clean Ir(100) surface after uptake of 6.8 O atoms/nm², 1.18 nm² cell by r2SCAN+rVV10 (remark: from a provisional projection) → mean O-Ir ICOHP for added O bonded to 2 Ir -4.91 eV, average O–Ir ICOBI of added O atoms coordinated to 2 Ir 0.62